| formula | symmetry | system | method | defect luminescence FWHM at 300 K [eV] | defect electron-phonon coupling strength (Huang-Rhys S) |
|---|---|---|---|---|---|
| SiSe2 | P21/c | Sn on Se's site | the study of a defect (r2SCAN+rVV10, along one configuration coordinate) | 0.36 | 16.1 |